First-principles data

When the (001) facet of LiMnP [P4/nmm] is calculated with r2SCAN meta-GGA, the E_surf is 0.6 J/m^2. When the (100) facet of spinel magnesium scandium selenide is calculated with r2SCAN+rVV10, the E_surf is 0.7 J/m^2. We ran r2SCAN meta-GGA on the (001) facet of AlO(NO3) [P2_1] (remark: may be polar) and found that its E_surf is 0.4 J/m^2. We ran r2SCAN meta-GGA on the (10-10) surface of FeCoP [P-62m] and found that its E_surf is 2.2 J/m^2. When the (110) facet of BaCa3TiAs4 [P-43n] is calculated with r2SCAN meta-GGA, the E_surf is 1.1 J/m^2. When the (310) facet of Ag3CuTeSe [I2_13] is calculated with r2SCAN+rVV10 (remark: perhaps lowered by a distortion), the E_surf is 0.5 J/m^2. We ran r2SCAN meta-GGA on the (311) surface of NbN [Fm-3m] (remark: perhaps lowered by a distortion) and found that its E_surf is 1.8 J/m^2. We ran r2SCAN meta-GGA on the (001) facet of Cu6B12O25 [C2] (remark: may be polar) and found that its E_surf is 0.9 J/m^2. When the (111) facet of MoFe3Al6Si2 [C222] is calculated with r2SCAN meta-GGA (remark: may be polar), the E_surf is 1.9 J/m^2. When the (210) facet of rock-salt magnesium polonide is calculated with r2SCAN meta-GGA, the E_surf is 0.3 J/m^2. We ran r2SCAN meta-GGA on the (12-32) surface of ZrTiMn4 [R3m] and found that its E_surf is 2.0 J/m^2. We ran r2SCAN+rVV10 on the (110) facet of BiFeMoSbO7 [Cc] and found that its E_surf is 0.7 J/m^2. When the (331) facet of CsBaBi [F-43m] is calculated with r2SCAN+rVV10, the E_surf is 0.3 J/m^2. We ran r2SCAN+rVV10 on the (001) surface of Sc4As3 [Pnma] and found that its E_surf is 1.3 J/m^2. We ran r2SCAN meta-GGA on the (100) surface of MgV2O5 [Cmcm] and found that its E_surf is 1.0 J/m^2. We ran r2SCAN meta-GGA on the (100) facet of TiVPd2Si2 [P2_1/m] and found that its E_surf is 2.0 J/m^2.